gallium on the aluminum site near the Al₂O₃/GaN(0001) interface (GaN(0001)/a-Al₂O₃, Ga face, interface 1, 2.2 Å into a-Al₂O₃, site coordinated by 5 O) was studied in TASK (remark: one site in one model; shallow levels aren't counted; includes a wider rearrangement of the stack), where its lowest-energy charge state over the entire GaN bandgap equals 0.00 e. an N dangling bond back-bonded to two Si with H added, near the interface of Si₃N₄ with the polar faces of GaN (Si₃N₄/GaN interface #1 (Ga-polar, (0001)), 5.3 Å on the amorphous Si₃N₄ side) was studied in HSE06 (remark: one site in one model; shallow levels aren't counted; a lower structure may be missing; a form with H as a separate proton is probably lower), where its lowest-energy charge state over the entire GaN bandgap equals 0.00 e.